Calculated properties

lutetium selenide (LuSe$_2$) [Pmmn] / DFT-HSE06 / N(E) within ~0.4 eV of E$_F$ 0.097 states/eV per atom